According to PBEsol on HSE06 geometries, vanadium incorporated on the Al sublattice in alpha-alumina (charge -1, spin 3/2, about C3 symmetry, nucleus: Al with 6 O at 1.80 to 2.00 Å, 3.23 Å from the atom with the most spin, mean of 3 alike) (remark: the isotropic part lacks core polarization) has an isotropic ²⁷Al hyperfine coupling a of 4.97 MHz and an axial ²⁷Al hyperfine coupling b (A∥ = a + 2b) of 0.59 MHz.